First-principles data

We ran GGA-PBEsol on the point defect Cd_Ag (site 1 of 2) in TiAg3Zn12 (P4/mmm) (sublattice concentration 1/6) and found that its average DOS within approximately ±0.4 eV of the Fermi level is 0.310 states/eV per atom.

We ran BLYP on the point defect V_In (q = 0) in ordered Mg1.5Zn0.5In (P4/mmm) (24-atom cell, chemical potentials of the pure elements) (remark: doubtful: it includes the strain energy of another functional's geometry) and found that its E_f is 0.16 eV.

We ran r²SCAN on Nb4AlGeC2 (11-20) (P-6m2) (film 7.9 angstroms in thickness) and found that its ⟨d_NN⟩ is 2.275 Å, its separation of the film's two opposite outermost atomic planes is 6.850 Å and its minimum distance between any two atoms is 2.065 Å.

We ran r2SCAN+D4 on Ag2SO3 (0 0 1) (P21/c) (film 9.4 angstroms in thickness) and found that its IP is 6.22 eV.

When ScPtIn2 (0 0 1) (Cmcm) (film 15.1 angstroms in thickness) is calculated with GGA-PBEsol, the average DOS within approximately ±0.2 eV of the Fermi level is 0.517 states/eV per atom.

We ran r²SCAN on MgHg2Te3 (0 1 0) (Imm2) (film 13.8 angstroms in thickness) and found that its electron affinity (EA) is 4.36 eV.

When Pr2BiO2 (1 0 1) (I4/mmm) (film 3.8 angstroms in thickness) is calculated with r²SCAN, the average DOS within approximately ±0.2 eV of the Fermi level is 0.473 states/eV per atom and the max. atomic spin moment m_s is 1.890 Bohr magnetons.

When the point defect V_In (q = 0) (site 1 of 3) in ScIn6GaN8 (C2/m) (32-atom cell, chemical potentials of the pure elements) is calculated with PET-MAD-S 1.6+D3(BJ) (machine-learned potential), the E_f is 5.63 eV.

We ran r²SCAN on the point defect As_V in A15 V3Ge (sublattice concentration 1/24) and found that its unit-cell edge length a is 4.747 Å, its mean dopant-site bond length (CN = 14) is 2.812 Å and its change in average atomic volume is 0.673 %.

When Hf2TaIr (1 1 0) (P4/mmm) (film 4.6 angstroms in thickness) is calculated with SCAN+rVV10, the average DOS within approximately ±0.2 eV of the Fermi level is 0.746 states/eV per atom.

We ran WC on CmO (Fm-3m) (remark: not the ground state; doubtful) and found that its average DOS within approximately ±0.4 eV of the Fermi level is 0.547 states/eV per atom and its spin polarisation of the electronic states near the Fermi level is -54.01 %.

We ran r²SCAN on Mg3Y2 (1 1 0) (P4/mmm) (film 7.9 angstroms in thickness) and found that its average DOS within approximately ±0.2 eV of the Fermi level is 1.001 states/eV per atom.

When Mg2GeSiN4 (0 1 0) (Pmn21) (film 11.4 angstroms in thickness) is calculated with r²SCAN, the IP is 4.53 eV.

We ran GGA-PBEsol on DyTi2Ga4 (I4/mmm) and found that its unit-cell edge length a is 6.677 Å and its unit-cell parameter c is 5.382 Å. As measured, it has a = 6.717, c = 5.482 Å (YbMo2Al4 type).

When Hf3Mn2Ir (P4/mmm) is calculated with r²SCAN, the average DOS within approximately ±0.2 eV of the Fermi level is 0.609 states/eV per atom, the spin polarisation of the electronic states near the Fermi level is -64.70 % and the max. atomic spin moment m_s is 0.533 Bohr magnetons.

We ran r²SCAN on the point defect Ru_Ga (site 1 of 2) in In3Ga2Al3P8 (Cm) (sublattice concentration 1/4) (remark: doubtful) and found that its total spin moment m_s of the cell is 0.333 Bohr magnetons and its max. atomic spin moment m_s is 0.151 Bohr magnetons.